At the r2SCAN+rVV10 level, a two-dimensional (2D) nanosheet of rhombohedral Bi2SSe2 (R3m) (number of layers: 1) shows a CBM effective mass of 0.13 mₑ.
At the r2SCAN meta-GGA level, orthorhombic C16Ca5Mg3 (Fmmm) shows a CBM effective mass of 0.49 mₑ.
At the EV93 level, a two-dimensional (2D) nanosheet of monoclinic BaFSbSe2 (P21/c) (number of layers: 1) shows a CBM effective mass of 0.31 mₑ.
At the r2SCAN meta-GGA level, monoclinic Li2Na2NpO5 (Cm) (remark: doubtful) shows a CBM effective mass of 3.99 mₑ.
According to MS0, monoclinic Cl4MgTl2 (C2/m) has a CBM effective mass of 0.98 mₑ.
At the SCAN+rVV10 level, triclinic O8P2Zn3 (P-1) shows a CBM effective mass of 0.42 mₑ.
At the HSE06 hybrid DFT level, Li2SrPH (Cmcm) shows a CBM effective mass of 0.78 mₑ.
At the r2SCAN+SOC level, rhombohedral Al2N4ScY (R3m) shows a CBM effective mass of 0.35 mₑ.
According to DFT (PBEsol), monoclinic Hg2In3P3S3Zn (Cm) (remark: doubtful: the gap is so narrow that the bands may be inverted) has a CBM effective mass of 0.05 mₑ.
At the HSE06+D3 level, hexagonal In2SeTe (P63mc) shows a CBM effective mass of 0.12 mₑ.
According to DFT-LDA, hexagonal Ba2Br3I3Pb (P-62m) has a CBM effective mass of 0.66 mₑ.
According to HSE06 hybrid DFT, AlGaBi2O8 (Immm) has a CBM effective mass of 0.18 mₑ.
At the r2SCAN meta-GGA level, tetragonal Br5ClRb2Sn (I4mm) shows a CBM effective mass of 0.39 mₑ.
According to HISS+SOC, RaCa2Sb2 (P-3m1) has a CBM effective mass of 0.49 mₑ.
At the r2SCAN meta-GGA level, monoclinic Ag6CsRbTe4 (C2/m) shows a CBM effective mass of 0.69 mₑ.
At the r2SCAN+rVV10 level, a sheet of BaBi2O4 (R-3m) (1 layer) shows a CBM effective mass of 1.88 mₑ.
At the r2SCAN+rVV10 level, monoclinic FeO6Ta2 (C2/m) shows a CBM effective mass of 1.81 mₑ.
According to mTASK, monoclinic Ge2Mg2PSb3 (C2) (remark: doubtful) has a CBM effective mass of 0.45 mₑ.
At the HISS level, tetragonal Ba4BrSbTe2 (I4/mmm) (remark: doubtful) shows a CBM effective mass of 0.37 mₑ.
At the rVV10 level, a two-dimensional (2D) nanosheet of monoclinic Pt2SSe7Sn2 (Cm) (2L) (remark: doubtful) shows a CBM effective mass of 0.78 mₑ.
According to rVV10, a two-dimensional (2D) nanosheet of rhombohedral HfSe8Zr3 (R-3m) (number of layers: 1) has a CBM effective mass of 0.35 mₑ.
At the PBEsol+D3 level, a two-dimensional (2D) nanosheet of AlGaIn2S3Se shows a CBM effective mass of 0.24 mₑ.
At the HSE06 hybrid DFT level, Na2SnGeF4Br2 (Pm) shows a CBM effective mass of 0.71 mₑ.
At the HISS level, monoclinic Pt2S10Sn3 (C2/m) shows a CBM effective mass of 0.75 mₑ.
At the DFT (PBEsol) level, hexagonal LiO (P63/mmc) shows a CBM effective mass of 0.90 mₑ.
According to TM, monoclinic BiCsKLaSe4 (P2/m) (remark: doubtful) has a CBM effective mass of 0.32 mₑ.
At the HISS level, a sheet of CoSeBr (C2/m) (2 layers) shows a CBM effective mass of 0.47 mₑ.
At the rVV10 level, a two-dimensional (2D) nanosheet of monoclinic I2OTa (C2/m) (number of layers: 1) (remark: doubtful) shows a CBM effective mass of 0.79 mₑ.
At the LAK level, trigonal AlO3Si (P-31m) shows a CBM effective mass of 1.11 mₑ.
According to rev-vdW-DF2, monoclinic HfS6Zr (Pm) has a CBM effective mass of 0.72 mₑ.
At the rev-vdW-DF2 level, monoclinic Pt2SSe2Te (P21) shows a CBM effective mass of 0.61 mₑ.
According to r2SCAN meta-GGA, SrMgZn2F8 (Cmmm) has a CBM effective mass of 0.53 mₑ.